First-principles data

Calculations on Mg diffusion by exchange with a vacancy in NbAl3 (space group I4/mmm, no. 139) (on Al's site, paired with a vacancy of Al) with RPBE on r2SCAN geometries (remark: the same calculation in r2SCAN missed its lab check) yield a diffusion activation energy at constant vacancy concentration of 1.02 eV. With ωB97X-D3(BJ), we obtain for the protolytic elimination of C2H6 from AlH(C2H5)2 + H2 to form AlH2(C2H5) in the gas phase an Al-H bond length in the first product (bond formed by the reaction) of 1.59 Å, a first-product Mayer bond order for the newly created Al–H bond of 0.95, a q_Hirshfeld(Al) in product 1 of 0.51 e, an interatomic distance R(H-C) of the newly created bond in the second product of 1.10 Å and a MBO(H–C) for the new bond in the second product of 0.98. With r2SCAN+rVV10, we obtain for an O atom (bonded to H and O, and to Ti of the surface) of intact adsorbed H2O2 on hydroxylated anatase TiO2(001), with 4.7 terminal OH per nm² (coverage 0.78 per nm²) (remark: the real surface's full reconstruction is left out) an interatomic distance between bonded O and H atoms of 0.97 Å, a length of the O–O bond of 1.44 Å, an adsorbate–surface O–Ti bond length of 2.26 Å and a vertical position with respect to the top non-H surface atom prior to adsorption of 0.5 Å. Calculations on *(CH3)3CNH2 → *CH3C(CH2)(CH3)NH2 + *H on Ir(111) predosed with chlorine to 6.8 atoms nm⁻² (1.03 nm² cell) with rev-vdW-DF2 yield a transition-state C–H bond length for the bond being broken of 1.57 Å, a rigid-slab imaginary frequency at the first-order saddle point, given as a positive number of 714 1/cm, a net Bader charge on the adsorbate in the activated complex of 0.38 e and a zero-point energy correction to the forward activation energy of -0.12 eV. Calculations on O in an interstitial position complexed with a Si vacancy in 4H-SiC (on the quasi-cubic site of Si, net spin 1 μB at charge -1 and 0 μB at charge -2, in a metastable form at charge -1) with HSE06 hybrid DFT (remark: the same atoms are lower as another defect) yield a (2−/−) defect level above the top of the valence band of 2.59 eV and a (2−/−) defect level below the bottom of the conduction band of 0.55 eV. With LAK on r2SCAN geometries, we obtain for an O atom (bonded to 1 In and 3 Zn; 2.88 Å from the defect) at an O vacancy holding one H (charge +1; as H on metal; the missing O was bonded to 2 In and 1 Zn; nearest metals Zn at 1.9 Å, In at 2.2 Å, In at 2.5 Å, Zn at 3.2 Å and In at 3.2 Å) in In-Zn-O in the amorphous phase (In:Zn at. ratio 5:1) (remark: such values missed their lab check; a learned potential made the glass; the sign means little, as η is near 1) a ¹⁷O quadrupolar coupling constant C_Q of -2.39 MHz. Calculations on Zn-Hf co-doped h-BN-like GaN (8.33% Zn, 8.33% Hf of cation sites), constrained to be planar (clamped to the wurtzite phase's (0001) plane at +2% biaxial strain, one quasi-random Ga40Zn4Hf4N48 cell) with DFT-LDA (remark: not checked against measurements) yield a total energy relative to the wurtzite-structure film of 356.3 meV per formula unit. With PBEsol on r2SCAN geometries, we obtain for solute Rh atoms in HfB2 (space group P6/mmm, no. 191) (rich limits set by the pure elements or spontaneous vacancies, ignoring other compounds) (remark: not checked against measurements; may not be converged with the cell's size; this route is in doubt) an equilibrium activation energy for diffusion by the interstitial mechanism, relative to its most stable site (Hf-rich limit) of 8.26 eV and an equilibrium activation energy for diffusion by the interstitial mechanism, relative to its most stable site (B-rich limit) of 9.58 eV. With binary-encounter-Bethe (BEB) theory on G0W0 levels//ωB97X-D3(BJ), we obtain for gaseous EtCp (name: ethylcyclopentadienyl radical) (remark: not checked against measurements) a σ_ion (total, electron impact, 10 eV) of 0.563 Å², a σ_ion (total, electron impact, 12 eV) of 1.19 Å², a σ_ion (total, electron impact, 15 eV) of 3.03 Å², a σ_ion (total, electron impact, 20 eV) of 6.89 Å², a σ_ion (total, electron impact, 30 eV) of 12.6 Å² and a σ_ion (total, electron impact, 50 eV) of 17.1 Å². Calculations on the 14 non-hydroxyl O atoms (those within 4 Å of the defect) at interstitial H (charge +1; as a hydroxyl; nearest metals Zn at 2.5 Å, Zn at 2.6 Å, In at 2.8 Å, In at 2.8 Å and In at 3.2 Å) in amorphous 2:1:2 indium-gallium-zinc oxide with r2SCAN meta-GGA (remark: not checked against measurements; a learned potential made the glass; includes a lasting rearrangement of the glass; without the cell's charged background, about 0.2 eV higher per unit of positive charge) yield an initial-state contribution to the mean oxygen 1s binding-energy shift from the same atoms in the absence of the defect of 0.17 eV. With PBEsol ΔSCF on HSE06+D3(BJ) geometries, we obtain for an S atom (bonded to 1 S at 2.02 Å and 3 Mo at 2.39 to 2.40 Å; bonded to the added S; 1.4 Å into the monolayer MoS2 from the interface) at S on O's site (charge +2; 0.6 Å into the amorphous Al2O3 from the interface) in a stack of amorphous Al2O3 on monolayer MoS2 (remark: atoms' shifts narrowly missed their lab check; one small model of the interface; includes a wider rearrangement of the stack; atoms move off their sites) a defect-induced shift in the S 2p binding energy of the same atom of 2.16 eV, an initial-state part of the defect-induced S 2p BE shift (same atom, with vs. without the defect) of 2.17 eV and a final-state component of the S 2p CLS vs. the same atom in the defect-free cell of -0.01 eV. With r2SCAN meta-GGA, we obtain for Li in an interstitial position complexed with an In-for-Ga substitution in beta-Ga2O3 (space group C2/m, no. 12) (charge +1, on the Ga site with 6 O at 1.94 to 2.07 Å) (remark: such values missed their lab check) an O 1s initial-state CLS (binding-energy scale, perfect-crystal reference) of one atom at a distance of 3.2 Å from the defect centre of 0.16 eV, an O 1s initial-state CLS (binding-energy scale, perfect-crystal reference) of one atom at a distance of 3.3 Å from the defect centre of 0.22 eV, an O 1s initial-state CLS (binding-energy scale, perfect-crystal reference) of one atom at a distance of 3.4 Å from the defect centre of 0.51 eV, an O 1s initial-state CLS (binding-energy scale, perfect-crystal reference) of one atom at a distance of 3.8 Å from the defect centre of 0.53 eV, an O 1s initial-state CLS (binding-energy scale, perfect-crystal reference) of one atom at a distance of 4.0 Å from the defect centre of 0.25 eV and an O 1s initial-state CLS (binding-energy scale, perfect-crystal reference) of one atom at a distance of 4.5 Å from the defect centre of 0.36 eV. With LC-ωPBE-D3(BJ)/SMD//B3LYP-D4, we obtain for H3O⁺-assisted cleavage of the Hf–N bond in Hf(OH)3-NH2 (a model cluster for the oxidized hafnium nitride surface) by HF in water (3 further explicit waters, etchant at 1 mol/L, its parts already together, a path on which the metal first binds the new group) (remark: this method missed its lab check; the change with temperature is unreliable; the metal has fewer neighbors than in many solids, so may react far more easily than its film; the metal may hold too few waters; ωB97M-V's barriers on metals are below measured ones) a decadic logarithm of the Eyring–Polanyi rate per bond in s⁻¹ at 80 °C with the pre-formed etchant complex at 1 mol dm⁻³ of 6.1. With LAK on r2SCAN geometries, we obtain for AlSb:Ge (F-43m, N_Ge = 5.4×10²⁰ cm⁻³, 3.12% of Sb sites) (periodic array of neutral dopants, at the undoped r2SCAN+rVV10 lattice, no spin-orbit coupling) (remark: not checked against measurements) a ratio of free-hole concentration to dopant concentration of 1. Calculations on an O atom (bonded to 3 In and 1 Zn; 2.60 Å from the defect) at interstitial H (charge +1; as a hydroxyl; nearest metals Ga at 2.5 Å, Zn at 2.6 Å, In at 3.0 Å, Zn at 3.0 Å and Zn at 3.1 Å) in amorphous 1:3:6 indium-gallium-zinc oxide with r2SCAN meta-GGA (remark: such values missed their lab check; a learned potential made the glass) yield a ¹⁷O quadrupolar coupling constant C_Q of 3.62 MHz and an EFG tensor asymmetry of 0.56. With r2SCAN+rVV10 on rescaled r2SCAN geometries, we obtain for N trapped at a vacancy in Ag (space group Fm-3m) (remark: not checked against measurements; a site further from the vacancy may bind it more) a log10 of the vacancy concentration per host atom required to trap 50% of the N at 100 °C of -2.4, a log10 of the vacancy concentration per host atom required to trap 50% of the N at 400 °C of -1.8 and a log10 of the vacancy concentration per host atom required to trap 50% of the N at 800 °C of -1.5. Calculations on the reaction RhF6* → RhF5* + F* on Rh(111) precovered with 9.9 F per nm² (1.01 nm² cell) with rev-vdW-DF2 (remark: this method missed its lab check on clean surfaces' barriers) yield an Ea from the adsorbed reactant of 1.31 eV. Calculations on the band of the antisymmetric N-C stretch of CH3 bonded to N (mixed with the rock of CH3 bonded to N; the lower in wavenumber of 2 such; one mode per cell) at the reacting site after the step SiMe3(NMe2) → SiMe3* + NMe2* on clean Cu(111) (0.9 nm² cell) with rev-vdW-DF2 (remark: the product may have lower forms) yield a mean bond length ⟨r⟩ of the stretching bonds of 1.469 Å. With ωB97M-V/SMD//B3LYP-D4, we obtain for the transition state in the aqueous cleavage of the Si-N bond of Si(CH3)3-NHSiH3 (a cluster model of SiCN) by HF2⁻ with NH4⁺ (3 further explicit waters, etchant at 1 mol/L, its parts already together, direct path with no adduct; at this point: Si-F forms and Si-N breaks) a WBI of the Si–N bond to the leaving group of 0.52, an IAO charge on the central Si atom of 1.48 e, a q_IAO(leaving N) of -0.94 e and a WBI(Si–F, forming) of 0.11. Calculations on a Ga vacancy complexed with a S-for-N substitution in wurtzite GaN (space group P6_3mc, no. 186) (net spin 3 μB at charge +1 and 2 μB at charge 0, in a metastable form at charge 0) with HSE06 hybrid DFT (remark: the spin is unsure; the carrier changes its orbital on the way; from an extrapolated curve; such barriers missed their lab check, and real ones can be far lower) yield a classical e⁻ capture barrier (CCD curve crossing, q_initial = +1) of 0.87 eV. Calculations on a Ni-for-Ge substitution in rutile GeO2 (space group P4_2/mnm, no. 136) (charge -1, spin 1/2, about D2h symmetry, nucleus: Ge with 6 O at 1.81 to 1.92 Å, 3.43 Å from the atom with the most spin, mean of 4 alike) with DD-PBE0 on HSE06 geometries yield a germanium-73 quadrupole coupling constant (QCC) of 30.9 MHz and an atomic spin population (Voronoi partitioning) of 0.002 electrons. Calculations on an O atom (in a molecule with no bond to the surface; bonded to C and Sb; accepting an H bond from O; one of 3 alike) of intact adsorbed Sb(OEt)3 on α-cristobalite SiO2 (101) with silanol number αOH = 4.9 nm⁻² (single silanols) (coverage 0.61 per nm²) with r2SCAN ΔSCF on r2SCAN+rVV10 geometries (remark: not checked against measurements; less sure, as electrons probably drifted into a level that the hole pulls down) yield a core-level O 1s binding-energy shift (relative to O bonded to C and Sb in gaseous Sb(OEt)3) of 0.14 eV and a final-state (screening) part of the O 1s shift (relative to O bonded to C and Sb in gaseous Sb(OEt)3) of -0.70 eV. Calculations on gaseous PtF6 (name: platinum hexafluoride) with binary-encounter-Bethe (BEB) theory on G0W0 levels//ωB97X-D3(BJ) (remark: not checked against measurements) yield a σ_ion (total, electron impact, 200 eV) of 11.0 Å², a σ_ion (total, electron impact, 500 eV) of 7.36 Å² and a σ_ion (total, electron impact, 1000 eV) of 4.72 Å². Calculations on an O atom (bonded to 3 In; 3.02 Å from the defect) at an O vacancy holding one H (charge +1; as H on metal; the missing O was bonded to 1 In and 2 Zn; nearest metals Zn at 1.8 Å, Zn at 1.9 Å, In at 2.4 Å, In at 3.4 Å and Zn at 3.5 Å) in amorphous In-Zn oxide (In:Zn = 1:1) with LAK on r2SCAN geometries (remark: such values missed their lab check; a learned potential made the glass) yield a ¹⁷O quadrupolar coupling constant C_Q of 5.38 MHz. Calculations on a Zn atom (bonded to 4 O at 1.88 to 2.11 Å) in amorphous In-Ga-Zn oxide (In:Ga:Zn = 1:4:1) (defect-free, quenched sample 8) with LAK on r2SCAN geometries (remark: such values missed their lab check; a learned potential made the glass; the sign means little, as η is near 1) yield a C_Q (e²qQ/h) of ⁶⁷Zn of 20.5 MHz. Calculations on gaseous YEt2(NH2) (name: amidodiethylyttrium) with binary-encounter-Bethe (BEB) theory on G0W0 levels//ωB97X-D3(BJ) (remark: not checked against measurements) yield a σ_ion (total, electron impact, 8 eV) of 0.0289 Å², a σ_ion (total, electron impact, 10 eV) of 1.09 Å², a σ_ion (total, electron impact, 12 eV) of 2.31 Å², a σ_ion (total, electron impact, 15 eV) of 4.86 Å², a σ_ion (total, electron impact, 20 eV) of 9.58 Å² and a σ_ion (total, electron impact, 30 eV) of 15.8 Å². With r2SCAN meta-GGA, we obtain for Pt interstitial in a-Al2O3 (mean over cells' lowest sites) (remark: not checked against measurements; a learned potential made the glass; charge or spin leaves the guest in some cells; an electronic state is unsure; inside a band) a (3+/4+) defect level above the top of the valence band of -0.73 eV. With r2SCAN molecular dynamics, we obtain for one impact of a neutral 50 eV Ar atom on bare p(2×2)-reconstructed Si0.5Ge0.5(100) surface with buckled dimers (incident along the normal, on a line that passes 0.80 Å from Ge at the top and 1.81 Å from Ge 1.5 Å below the top, slab at 0 K, depths below the host's highest atom, negative above it) (remark: one trajectory, not a mean) a potential energy gained by the system at time 24.1 fs of 10.84 eV, a potential energy gained by the system at time 30.4 fs of 4.18 eV, a potential energy gained by the system at time 42.5 fs of 3.59 eV, a potential energy gained by the system at time 75.5 fs of 16.63 eV, a potential energy gained by the system at time 198.7 fs of 30.75 eV and a potential energy gained by the system at time 276.7 fs of 26.23 eV. Calculations on an H atom (of a hydroxyl; nearest O at 0.994 and 1.65 Å; its O has In at 2.18 Å (which has 6 O), In at 2.21 Å (6 O), In at 2.44 Å (6 O)) at interstitial H (charge +1; as a hydroxyl; nearest metals Zn at 2.2 Å, In at 2.4 Å, In at 2.6 Å, Ga at 2.6 Å and In at 2.9 Å) in amorphous 3:1:1 indium-gallium-zinc oxide with HSE06 on r2SCAN geometries (remark: such values missed their lab check, which had only other elements; a learned potential made the glass) yield a ²H NMR quadrupolar coupling parameter C_Q of 0.200 MHz and an EFG tensor asymmetry of 0.12. With ωB97M-V/SMD//B3LYP-D4, we obtain for Si-Si bond oxidation in an aqueous medium with ClO⁻ as the oxidant (silicon represented by a SiH2F-SiH3 cluster) (3 further explicit waters, etchant at 1 mol/L, multistep oxidation) (remark: this method missed its lab check; no saddle was found, so a constrained structure stands in for it) a ΔG‡(TS1) vs. separated reactants (Si–O formation, 25 °C) of 40.7 kJ/mol. Calculations on a Hf atom (bonded to 4 Cl, and to 2 O of the surface) of intact adsorbed HfCl4 on hydroxylated α-Al2O3(0001), with 5.1 terminal OH and 5.1 bridging OH per nm² (coverage 0.73 per nm²) with r2SCAN ΔSCF on r2SCAN+rVV10 geometries (remark: not checked against measurements; a bond of the surface opens; less sure for a transition metal in a compound) yield a Hf 4f7/2 binding energy shift relative to Hf bonded to 4 Cl in gas-phase HfCl4 of -0.65 eV, an initial-state component of the Hf 4f7/2 binding energy shift with respect to Hf coordinated by 4 Cl atoms in gaseous HfCl4 of 0.27 eV and a screening contribution to the Hf 4f7/2 binding energy shift with respect to Hf bound to 4 Cl atoms in gaseous HfCl4 of -0.92 eV. With rev-vdW-DF2 on r2SCAN+rVV10 geometries, we obtain for the reaction Ge-S + H2S → Ge-SH + H-S of one molecule with one Ge-S bond in amorphous GeS2 (at one 2.14 Å bond picked for a low transition state, with the attacked Ge bonded to 3 S, and the leaving S to 2 Ge at an angle of 100° to the bond) (remark: barely checked against measurements; a learned potential made the glass; probably about 0.2 eV too low, to judge by coupled cluster on molecules; the attacked bond doesn't fully break) a saddle-point energy (isolated molecule + pristine glass taken as zero) of -0.21 eV and an Ea (from the molecule's lowest state next to the bond) of 0.80 eV.